crystal	symmetry	case	functional	remark	result
Ca2PtGaO6	R-3	at 12 GPa	r²SCAN-L	-	mean density of states in a window of roughly ±0.2 eV centred on EF 0.512 states/eV per atom
Al₃Rh₂Ta	P4mm	in the TaAg₂Al₃ lattice	LDA	doubtful: a control may not isolate what it is meant to, or may not be quite as described	mean density of states in a window of roughly ±0.2 eV centred on EF 0.495 states/eV per atom
WVAl	P3m1	-	WC	-	mean density of states in a window of roughly ±0.2 eV centred on EF 0.455 states/eV per atom; average electron speed at the Fermi level 3.624 10⁵ m/s
AlZnTa	P4/nmm	-	rMS-RPBEl	-	mean density of states in a window of roughly ±0.2 eV centred on EF 0.484 states/eV per atom